First-principles data

Calculations on Tm$_3$B$_5$O$_{12}$ (space group #53) with r²SCAN with HSE06 band edges yield a p-type doping limit above the VBM of 1.16 eV and an n-type doping limit (E$_{CBM}$ − E$_F$) of 2.05 eV.
Calculations on potassium calcium fluoride (space group #62) with r²SCAN with HSE06 band edges (remark: only lower bounds) yield a p-type doping limit above the VBM of 0.94 eV and an n-type doping limit (E$_{CBM}$ − E$_F$) of 0.54 eV.
With r²SCAN with HSE06 band edges, we obtain for CdGaAsS (space group #160) a p-type doping limit above the VBM of 0.06 eV and an n-type doping limit (E$_{CBM}$ − E$_F$) of -0.51 eV.
Calculations on Bi$_3$InSn$_2$Se$_8$ (space group #12) with r²SCAN+rVV10 with HSE06 band edges yield a p-type doping limit above the VBM of 0.47 eV and an n-type doping limit (E$_{CBM}$ − E$_F$) of -0.06 eV.
With r²SCAN with HSE06 band edges, we obtain for barium yttrium oxide (space group #62) a p-type doping limit above the VBM of 0.70 eV and an n-type doping limit (E$_{CBM}$ − E$_F$) of 0.11 eV.
Calculations on MgMoN2 (space group P63/mmc) with r²SCAN with HSE06 band edges yield a p-type doping limit above the VBM of -1.75 eV and an n-type doping limit (E$_{CBM}$ − E$_F$) of -0.32 eV.
With r²SCAN with HSE06 band edges, we obtain for Sr5Mo2N7 (space group P-1) (remark: only lower bounds) a p-type doping limit above the VBM of -0.35 eV and an n-type doping limit (E$_{CBM}$ − E$_F$) of -0.06 eV.
Calculations on lithium hexafluorotantalate (space group #148) with r²SCAN with HSE06 band edges (remark: only lower bounds) yield a p-type doping limit above the VBM of 1.11 eV and an n-type doping limit (E$_{CBM}$ − E$_F$) of 0.45 eV.
With r²SCAN with HSE06 band edges, we obtain for chalcopyrite zinc silicon phosphide a p-type doping limit above the VBM of -0.07 eV and an n-type doping limit (E$_{CBM}$ − E$_F$) of -0.07 eV.
With r²SCAN with HSE06 band edges, we obtain for ruthenium sesquisilicide (space group #60) a p-type doping limit above the VBM of 0.11 eV and an n-type doping limit (E$_{CBM}$ − E$_F$) of 0.04 eV.
Calculations on MgSi$_2$B$_{12}$ (space group #62) with r²SCAN with HSE06 band edges yield a p-type doping limit above the VBM of 0.07 eV and an n-type doping limit (E$_{CBM}$ − E$_F$) of 0.56 eV.
With r²SCAN with HSE06 band edges, we obtain for InN (space group F-43m) a p-type doping limit above the VBM of 0.08 eV and an n-type doping limit (E$_{CBM}$ − E$_F$) of -3.11 eV.